- elementary step CH₃C(O)CC(CH₃)O* + * → CH₃CCC(CH₃)O* + O* on Mo(110): harmonic transition-state theory on optB88-vdW//rev-vdW-DF2 (remark: the same calculation in rev-vdW-DF2 missed its lab check on barriers) log10 k_fwd (s⁻¹) at 200 °C 9.7, log10 k_fwd (s⁻¹) at 300 °C 10.2, log10 k_fwd (s⁻¹) at 400 °C 10.6, log10 of the reverse rate coefficient in s⁻¹ per surface site at 300 °C, for unit coverages of the reacting species -4.8
- step with initial state cyclo[C(C)CCC(C)CHCH]* and final state CCCHCHC(C)CC* on Ru (101̄5): harmonic transition-state theory on r2SCAN+rVV10//rev-vdW-DF2 (remark: the same calculation in rev-vdW-DF2 missed its lab check on barriers) log10 k_fwd (s⁻¹) at 200 °C 0.2, log10 k_fwd (s⁻¹) at 300 °C 2.6, log10 k_fwd (s⁻¹) at 400 °C 4.3, log10(k_−1/s⁻¹), reverse step, T = 300 °C -2.8